Simulation summary

- ScInMo₂O₈ (P3̄m1): r2SCAN+U hole mass (in the ab plane) 13 m_e, hole mass (along c) 1.2 m_e
- AgRuTeO6 (P-31c), 99Ru Mössbauer spectrum: r2SCAN meta-GGA isomer shift against Ru metal (Ru) -0.02 mm/s, quadrupole coupling (Ru) 0.28 mm/s, field gradient Vzz (Ru) 3.60 ×10²¹ V/m², field gradient's asymmetry (Ru) 0.07
- Ti₃Ru₂Ag (P4/mmm): r2SCAN meta-GGA volume 15 Å³/atom
- Cu₂TeI₄ (I4/m): r2SCAN+rVV10 energy of formation -0.1 eV/atom
- La5NiGe2 (Pbam): r2SCAN meta-GGA resistivity times mean free path along worst axis 98.8 ×10⁻¹⁶ Ω m²
- FeSc₂SnO₆ (P1): r2SCAN+U largest spin moment within a sphere 3.42 μB
- Ca2Ir2Si2B (C2/m): r2SCAN meta-GGA resistivity times mean free path along worst axis 57.7 ×10⁻¹⁶ Ω m²
- V₆MoIr (Amm2): r2SCAN meta-GGA permittivity at 633 nm (ε1) -4.5, permittivity at 633 nm (ε2) 30
- LaMnGaO₅ (Pbam): r2SCAN+U calculated band gap 2.2 eV
- Fr2KNbTe4 (I-42m): r2SCAN + SOC valence split off energy 0.39 eV, valence spin splitting 1 meV, valence spin splitting coefficient α 0.06 eV Å, conduction spin splitting 1 meV, conduction spin splitting coefficient α 0.05 eV Å
- CaPt₂In₂ (P2₁/m): r2SCAN meta-GGA absorption of a small sphere in water (400 to 700 nm) 22 μm²/μm³, absorption of a small sphere in water (700 to 1350 nm) 5.2 μm²/μm³
- AgInGaSn (Pmm2): r2SCAN meta-GGA field gradient Vzz (Ag) -1.99 ×10²¹ V/m², field gradient's asymmetry (Ag) 0.72, field gradient Vzz (In) -3.33 ×10²¹ V/m², field gradient's asymmetry (In) 0.55, quadrupole coupling size (In) 62.1 MHz, highest NQR line (In) 10.1 MHz
- Hf2Zn2Sn (Cmmm): r2SCAN meta-GGA nearest neighbours (Zn–Zn) 2.47 Å, nearest neighbours (Zn–Sn) 2.72 Å, nearest neighbours (Hf–Zn) 2.84 Å
- Ba₂In₂As₃ (C2/m): r2SCAN+rVV10 energy of formation -0.9 eV/atom
- C₁₆H₁₄N₆O (P1̄): r2SCAN+rVV10 mean Bader basin volume (C) 10.5 Å³, mean Bader basin volume (H) 5.8 Å³, mean Bader basin volume (O) 16.7 Å³, mean Bader basin volume (N) 11.7 Å³
- Pb₂SnSe₃ (Immm): r2SCAN shifted to the HSE06 gap + SOC refractive index at 589 nm (along a) 5.29, refractive index at 589 nm (along b) 4.69, refractive index at 589 nm (along c) 5.30
- Y4BiN3 (P63/mmc): HSE06 hybrid DFT calculated band gap with spin-orbit coupling 0.00 eV
- MgMoO4 (Cmcm): r2SCAN meta-GGA bulk over shear modulus 1.48, longitudinal sound speed 5.63 km/s, transverse sound speed 3.36 km/s, mean sound speed 3.72 km/s, Debye temperature 469 K, minimum lattice thermal conductivity 1.2 W/(m K)
- Y₂IrPdSi₄ (Amm2): r2SCAN meta-GGA field gradient Vzz (Pd) -1.90 ×10²¹ V/m², field gradient's asymmetry (Pd) 0.67, quadrupole coupling size (Pd) 30.3 MHz, highest NQR line (Pd) 8.45 MHz
- MnP2O7 (P-1): HSE06 hybrid DFT calculated least direct gap 3.67 eV
- Pd12CuIn3 (P4/mmm): r2SCAN meta-GGA field gradient Vzz (Cu) 0.20 ×10²¹ V/m², field gradient's asymmetry (Cu) 0.00, quadrupole coupling size (Cu) 1.04 MHz, highest NQR line (Cu) 0.522 MHz
- Hg₄Te₃S (R3m): r2SCAN+rVV10 states at the Fermi level per eV per atom of its element (Hg 5d) 0.005, states at the Fermi level per eV per atom of its element (Te 5s) 0.00, states at the Fermi level per eV per atom of its element (Te 5p) 0.064, states at the Fermi level per eV per atom of its element (S 3p) 0.008
- Ba2GaBi4 (I4/mmm): r2SCAN+rVV10 mean Bader charge (Ba) 1.21 e, mean Bader charge (Ga) -0.12 e, mean Bader charge (Bi) -0.57 e
- Sc₄RhAg (F4̄3m): r2SCAN meta-GGA field gradient Vzz (Rh) 8.00 ×10²¹ V/m², field gradient's asymmetry (Rh) 0.00, field gradient Vzz (Ag) -2.82 ×10²¹ V/m², field gradient's asymmetry (Ag) 0.00